DFT results

* HfMoNi₂Si₈ [P2/m]: PET-OMat-S (machine-learned potential) (remark: doubtful: the cell and its end members may not have kept one structure) HfNiSi₄–MoNiSi₄ mixing energy (R-3m endmembers as reference) 6.432 meV atom⁻¹